Calculated properties

Task: estimate the detailed balance with unit sticking on rev-vdW-DF2 result for HCN/NiAl(100) (Al-terminated) (remark: this method missed its lab check on binding energies).
Answer: log10 of the desorption rate constant in s⁻¹ (200 °C) -8.5, log10 of the desorption rate constant in s⁻¹ (300 °C) -4.0 and log10 of the desorption rate constant in s⁻¹ (400 °C) -0.9

Q: What does LAK on r²SCAN geometries give for heavily Mg-doped Si3Ge (P-4m2) with 6.25% substitution on the Ge sublattice (7.5×10²⁰ cm⁻³) (ordered alloy, periodic array of neutral dopants, at the undoped r2SCAN lattice, no spin-orbit coupling) (remark: not checked against measurements; its carriers are neither clearly free nor bound)?
A: The magnetic moment per dopant is 1.42 μB, the magnetic moment on Mg is 0.04 μB and the magnetic moment on Mg's neighbors is 0.30 μB.

Q: What does r²SCAN+rVV10//rev-vdW-DF2 give for CH2OH adsorbed on Ir(211) already carrying 9.1 CO adsorbates per square nanometre (1.09 nm² cell) (remark: the same calculation in rev-vdW-DF2 missed its lab check on clean surfaces; the layer rearranges into a higher form than its reference, and a lower one may exist; an adsorbed state may be short-lived)?
A: The change in adsorption energy from the clean surface (positive if weaker) is 1.03 eV.

Q: What does r²SCAN ΔSCF on r²SCAN+rVV10 geometries give for a Hf atom (in C8H19HfO3; bonded to 3 O, and to 2 O of the surface) of the adsorbed product of the step O-Hf(OtBu)3* + H2O → O-Hf(OH)(OtBu)2* + tBuOH (earlier: Hf(OtBu)4 binds at O-H and loses OtBu as tBuOH) on hydroxylated m-HfO2(-111) with terminal and bridging OH coverages of 2.3 and 2.3 nm⁻² (coverage 0.76 per nm²) (remark: its lab check passed, but had no case like this; the product may have lower forms; less sure for a transition metal in a compound)?
A: The core-level Hf 4f7/2 binding-energy shift (relative to the substrate's own line) is 0.04 eV, the initial-state part of the Hf 4f7/2 shift (relative to the substrate's own line) is -0.27 eV and the final-state (screening) part of the Hf 4f7/2 shift (relative to the substrate's own line) is 0.31 eV.

Task: estimate the HSE06 ΔSCF on r²SCAN+rVV10 geometries result for a C atom (in C5H5FeO3; bonded to H, 2 C and Fe; one of 3 alike) of the adsorbed product of the step O-Fe(C5H5)* + O3 → O-Fe(C5H5O3)* (earlier: FeCp2 binds at O-H and loses Cp as CpH) on hydroxylated α-cristobalite SiO2(101) (single silanols, 4.9 OH/nm²) (coverage 0.61 per nm²) (remark: not checked against measurements; the product may have lower forms; less sure, as electrons probably drifted into a level that the hole pulls down).
Answer: core-level C 1s binding-energy shift (relative to C bonded to H, 2 C and Fe in gaseous FeCp2) 0.11 eV

Task: estimate the r2SCAN result for a Zn atom (bonded to 5 O; 3.76 Å from the defect) at an O vacancy with one H 3.1 Å away (charge -1; as H on metal; the missing O was bonded to 1 In, 2 Ga and 1 Zn; the metals nearest to the vacant site are Zn at 1.6 Å, In at 2.0 Å, Ga at 2.3 Å, In at 3.2 Å and Ga at 3.4 Å) in amorphous InGaZnO4 of low density (5.24 g/cm³) (remark: not checked against measurements; a learned potential made the glass; it may ionize in a larger cell; metals trap two of the electrons, and in HSE06 such forms are almost never as stable as charge +1; without the cell's charged background, about 0.2 eV higher per unit of positive charge; with the core hole its sign may differ).
Answer: initial-state Zn 1s binding-energy shift (relative to its element's mean in the defect-free film) -0.56 eV and initial-state Zn 1s binding-energy shift (relative to the same atom without the defect) -0.11 eV

Q: What does r²SCAN-D4/SMD//B3LYP-D4 give for neutral aqueous hydrolysis of ScF2(H2O)–NHSc(OH)2(H2O) (a cluster mimicking ScN) at the Sc–N bond (3 further explicit waters, in pure water, hydrolysis) (remark: this method missed its lab check; the change with temperature is unreliable; the metal has fewer neighbors than in many solids, so may react far more easily than its film; the metal may hold too few waters; ωB97M-V's barriers on metals are below measured ones; forms with a further bridge, which can be much lower, were left out)?
A: The log10 of the Eyring rate per bond in s⁻¹ (80 °C, in pure water) is 6.8 and the log10 of the Eyring rate per bond in s⁻¹ (160 °C, in pure water) is 8.0.

Task: estimate the r2SCAN result for Sb on Ga's site in zinc-blende GaAs (space group F-43m) (in its lowest form at each charge).
Answer: relaxation volume (charge +1, Fermi level at the valence band top) 18.9 Å³, relaxation volume (charge +1, Fermi level at the conduction band bottom) 36.6 Å³, slope of the formation energy with tensile biaxial strain in the (001) plane (charge +1, Fermi level at the valence band top) -98 meV/% and slope of the formation energy with tensile strain under uniaxial stress along [110] (charge +1, Fermi level at the valence band top) -48 meV/%

Task: estimate the ωB97M-V/SMD//B3LYP-D4 result for the third transition state in the aqueous cleavage of the Si-O bond of Si(NH2)3-OSiH3 (a cluster model of silicon oxynitride) by two HF (3 further explicit waters, etchant at 1 mol/L, its parts already together, associative path; at this point: Si-F forms).
Answer: Si-O Wiberg bond order (bond to the leaving group) 0.67, intrinsic atomic orbital charge on the central Si 1.86 e, intrinsic atomic orbital charge on the leaving O -1.02 e and Si-F Wiberg bond order (forming bond) 0.06

Task: estimate the HSE06 on r²SCAN geometries result for an O atom (bonded to 1 In, 1 Ga and 1 Zn; 3.53 Å from the defect) at an O vacancy (charge +2; the missing O was bonded to 3 In and 1 Zn; nearest metals In at 2.1 Å, In at 2.4 Å, In at 2.7 Å, Zn at 2.8 Å and Zn at 3.4 Å) in amorphous In-Ga-Zn oxide (In:Ga:Zn = 2:1:3) (remark: such values missed their lab check; a learned potential made the glass; includes a lasting rearrangement of the glass; the sign means little, as η is near 1).
Answer: quadrupole coupling C_Q of ¹⁷O 5.53 MHz

Q: What does r²SCAN on HSE06 geometries give for a Sc atom occupying a Si lattice site paired with a Sc atom occupying a Si lattice site in 4H-silicon carbide (4H polytype, charge -1, spin 1/2, on the quasi-cubic site of Si and the quasi-cubic site of Si, about C1 symmetry, nucleus: Sc with 4 C at 2.09 to 2.14 Å, part of the defect, 2.09 Å from the atom with the most spin) (remark: not checked against measurements)?
A: The quadrupole coupling eQVzz/h of ⁴⁵Sc is -11.8 MHz.

Q: What does DD-PBE0 on HSE06 geometries give for Ge on Al's site next to Y on Al's site in α-Al2O3 (space group R-3c) (charge 0, spin 1/2, about C3 symmetry, nucleus: Ge with 6 O at 1.98 to 2.12 Å, part of the defect and with the most spin) (remark: this charge is never the stable one; the isotropic part lacks core polarization)?
A: The isotropic ⁷³Ge hyperfine coupling a is -1697 MHz and the axial ⁷³Ge hyperfine coupling b (A∥ = a + 2b) is -0.46 MHz.

Task: estimate the LAK on r²SCAN geometries result for a Zn atom (with a share of the trapped electrons; neighbours O at 2.07, 2.12 and 2.15 Å; nearest metal Ga at 2.34 Å; 3.4 Å from the defect) at interstitial H (charge -1; as a hydroxyl; nearest metals Ga at 2.3 Å, Zn at 2.5 Å, Ga at 2.5 Å, Ga at 2.8 Å and Zn at 3.0 Å) in amorphous indium gallium zinc oxide with an atomic ratio of In:Ga:Zn = 1:1:2 (remark: such values missed their lab check; a learned potential made the glass; metals trap two of the electrons, and in HSE06 such forms are almost never as stable as charge +1; includes a lasting rearrangement of the glass; the sign means little, as η is near 1).
Answer: quadrupole coupling C_Q of ⁶⁷Zn 28.6 MHz and field-gradient asymmetry η 0.87

Task: estimate the ωB97X-D3(BJ) result for the protonolysis reaction SiCl2(NH2)2(g) + NH3(g) → SiCl(NH2)3(g) + HCl(g).
Answer: Si-N distance (new bond in the first product) 1.71 Å, Si-N Mayer bond order (new bond in the first product) 1.23, Hirshfeld charge on the Si in the first product 0.44 e, H-Cl distance (new bond in the second product) 1.28 Å and H-Cl Mayer bond order (new bond in the second product) 0.99

Task: estimate the DD-PBE0 on HSE06 geometries result for a Cu atom occupying a La lattice site in hexagonal lanthana (charge -1, spin 1/2, about Cs symmetry, nucleus: La with 7 O at 2.34 to 2.94 Å, 5.01 Å from the atom with the most spin).
Answer: net spin on the atom (in its Voronoi cell) 0.003 electrons

Q: What does RPBE ΔSCF on r²SCAN+rVV10 geometries give for a surface Cu atom (bonded to 9 Cu, and to O of the adsorbate; 0.1 Å above the adsorbate-free surface's top heavy atom) beside intact adsorbed Co(CO)3(NO) on bare Cu(111) (coverage 1.14 per nm²) (remark: its lab check passed, but had no case like this)?
A: The core-level Cu 2p3/2 binding energy (from the Fermi level, calibrated to one measured line) is 932.53 eV and the core-level Cu 2p3/2 binding-energy shift (relative to the substrate's own line) is -0.28 eV.

Task: estimate the TASK result for the oxygen vacancy (V_O) close to the interface of SnO(001) with amorphous Al2O3 (0.8 Å into the amorphous Al2O3 from interface 2, at a site bonded to 2 Al) (remark: one site in one model; shallow levels aren't counted).
Answer: stable charge across the gap of SnO 0.00 e

Task: estimate the harmonic transition-state theory on RPBE//rev-vdW-DF2 result for the surface reaction HfBr4* + SiH3* → HfBr3* + SiH3Br* on an Si-terminated (210) slab of HfSi (axes b < c < a) (remark: close to its periodic image, so may depend on the cell's size).
Answer: log10 of the backward rate constant in s⁻¹ (300 °C, per site at unit coverages) 3.5

Q: What does RPBE on rescaled r²SCAN geometries give for an added fluorine atom in amorphous W64B20N16 (in one cell, at the highest saddle of the easiest endless path, with nearby atoms B 1.95, W 2.01, W 2.10 Å away, without zero-point energy) (remark: not checked against measurements; one hop may have a higher saddle; for H in metallic glasses such barriers are mostly above the measured ones; a learned potential made the glass)?
A: The activation energy of permeation (per atom, from F2 gas) is 0.97 eV.

Q: What does harmonic transition-state theory on rev-vdW-DF2 give for the reaction Ru(CH2CHCHCH2)(PhEt)* + O* → Ru(CH2CHCHCH2)* + cyclo[C(CH2CH3)CH(O)CHCHCHCH]* on Ru(10-11) (PhEt: ethylbenzene) (remark: this method missed its lab check on barriers; an adsorbate's ring lies on the surface, and has nearly left its metal; a lower path, on which other bonds change too, may exist; further bonds break past the saddle)?
A: The log10 of the forward rate constant in s⁻¹ (200 °C, per site at unit coverages) is -25.0, the log10 of the forward rate constant in s⁻¹ (300 °C, per site at unit coverages) is -18.1 and the log10 of the forward rate constant in s⁻¹ (400 °C, per site at unit coverages) is -13.2.

Q: What does HSE06 on r²SCAN geometries give for an O atom (bonded to 3 Ga; 2.66 Å from the defect) at an O vacancy (charge 0; the missing O was bonded to 3 Ga; nearest metals Ga at 1.4 Å, Ga at 1.7 Å, Ga at 2.0 Å, Ga at 3.3 Å and Ga at 3.7 Å) in amorphous indium gallium zinc oxide with an atomic ratio of In:Ga:Zn = 1:4:1 (remark: such values missed their lab check; a learned potential made the glass; includes a lasting rearrangement of the glass)?
A: The quadrupole coupling C_Q of ¹⁷O is 6.53 MHz.

Q: What does TASK give for an O vacancy near the interface of amorphous Al2O3 on monolayer WSe2 (4.1 Å into the amorphous Al2O3 from interface 1, at a site bonded to 4 Al) (remark: one site in one model; includes a wider rearrangement of the stack; not converged with the cell's size; an unsure charge correction; a lower structure may be missing; the same calculation in HSE06 missed its lab check)?
A: The effective correlation energy U (charge +1) is -1.24 eV.

Task: estimate the binary-encounter-Bethe (BEB) theory on G0W0 levels//ωB97X-D3(BJ) result for gaseous LiMe (name: methyllithium) (remark: this method missed its lab check).
Answer: peak total electron-impact ionization cross section 6.72 Å²

Q: What does rev-vdW-DF2 give for an ordered monolayer of the amine C4H11N (R-NH2 → RNH2*, R = butyl) on bare wurtzite ZnO(10-10) (3.98 molecules per nm², 2 per cell) (remark: this kind of calculation missed its lab check)?
A: The monolayer thickness (from the uncoated surface's top atom to the molecules', not counting H) is 4.7 Å.

Task: estimate the HSE06 ΔSCF on r²SCAN+rVV10 geometries result for a Cl atom (bonded to In of the surface) of the adsorbed product of the step HfCl4 → HfCl3* + Cl* on clean InAs(110) (coverage 0.64 per nm²) (remark: its lab check passed, but had no case like this; the product may have lower forms).
Answer: core-level Cl 2p3/2 binding energy (from the vacuum level of the adsorbate-free surface, calibrated to one measured line) 202.35 eV

Task: estimate the transition-state theory with Eckart tunneling on ωB97M-V//ωB97X-D3(BJ) result for the gas-phase protolysis TiCp(OH)2Cl + H2O → TiCp(OH)3 + HCl (remark: this method missed its lab check on rates).
Answer: log10 of the rate constant in cm³ molecule⁻¹ s⁻¹ (100 °C, high-pressure limit) -18.4, log10 of the rate constant in cm³ molecule⁻¹ s⁻¹ (200 °C, high-pressure limit) -17.7, log10 of the rate constant in cm³ molecule⁻¹ s⁻¹ (300 °C, high-pressure limit) -17.1 and log10 of the rate constant in cm³ molecule⁻¹ s⁻¹ (400 °C, high-pressure limit) -16.7

Q: What does B3LYP-D4/C-PCM give for neutral aqueous hydrolysis of In(OH)2(H2O)–PH2 (a cluster mimicking InP) at the In–P bond (6 further explicit waters, in pure water, hydrolysis) (remark: this method missed its lab check; the metal has fewer neighbors than in many solids, so may react far more easily than its film; the metal may hold too few waters; ωB97M-V's barriers on metals are below measured ones)?
A: The Gibbs energy rise at 25 °C (between the two points that set ωB97M-V's barrier) is 78.6 kJ/mol.

Q: What does PBEsol on r²SCAN geometries give for Rh_i in amorphous Ta3N5 (charge +3, mean over cells) (remark: not checked against measurements; a learned potential made the glass; charge or spin leaves the guest in some cells; a lower path may be missing)?
A: The barrier to migrate 10 Å from its lowest site is 2.47 eV.

Q: What does harmonic transition-state theory on r²SCAN+rVV10//rev-vdW-DF2 give for the reaction HBr* → Br* + H* on Si-terminated tetragonal WSi2(112) precovered with 6.4 Br per nm² (1.24 nm² cell) (remark: the same calculation in rev-vdW-DF2 missed its lab check on clean surfaces' barriers; the surface itself rearranges; the layer has a lower arrangement that the search missed)?
A: The log10 of the forward rate constant in s⁻¹ (200 °C) is 7.6, the log10 of the forward rate constant in s⁻¹ (300 °C) is 8.4 and the log10 of the forward rate constant in s⁻¹ (400 °C) is 9.0.

Q: What does LDA give for monolayer HfSSe on monolayer GaSe, S-Hf-Se from the bottom, in AbbA CaB stacking (sites lettered from the bottom, anions in capitals, strained to a common lattice) (remark: not checked against measurements)?
A: The valence band maximum relative to the vacuum above is -5.956 eV and the conduction band minimum relative to the vacuum above is -5.319 eV.

Q: What does B3LYP-D4/C-PCM give for the first intermediate in the aqueous cleavage of the Si-Ge bond of SiH2(GeH3)-GeH3 (a cluster model of SiGe) by HF2⁻ (6 further explicit waters, etchant at 1 mol/L, associative path; at this point: adduct)?
A: The Si-Ge distance (bond to the leaving group) is 2.495 Å, the Si-F distance (new bond) is 1.975 Å and the angle between the new bond and the bond to the leaving group is 177 degrees.

Task: estimate the r²SCAN-D4/SMD//B3LYP-D4 result for NH3-mediated hydrolytic cleavage of the Ge–H bond of GeH3-H in water (3 further explicit waters, etchant at 1 mol/L, direct path with no adduct) (remark: this method missed its lab check).
Answer: Gibbs energy of the reactant complex relative to the separated reactants (25 °C) 27.6 kJ/mol, Gibbs energy of the transition state relative to the separated reactants (Ge-O forms, Ge-H breaks and H transfer, 25 °C) 127.7 kJ/mol and Gibbs energy of the product complex relative to the separated reactants (25 °C) 18.5 kJ/mol